- WFe2Al in #123: SevenNet-0 (machine-learned potential) lowest optical phonon at the zone centre (negative if imaginary) 86.52 cm⁻¹